First-principles data

Task: estimate the DFT-PBEsol result for the band of the Si-O stretch of OH bonded to Hf and Si (one mode per cell) at the reacting site after the step O-HfCl3* + tBuOH → O-HfCl2(OtBu)* + HCl (earlier: HfCl4 binds at O-H and loses Cl as HCl) on OH-terminated α-cristobalite SiO2(101) with 4.9 single Si-OH groups per nm² (1.6 nm² supercell) (remark: not checked against measurements; the product may have lower forms).
Answer: IR intensity per cell with the field normal to the surface 48 km/mol